With optB88-vdW, we obtain for C₂H₆Cd (P2₁/c, monoclinic) a calculated bandgap of 3.71 eV.